Computed values

| compound | symmetry | theory | a-axis length [Å] | length of lattice vector c [Å] |
|---|---|---|---|---|
| Li₂IrReO₆ | R3̄ | PBE | 5.143 | 13.34 |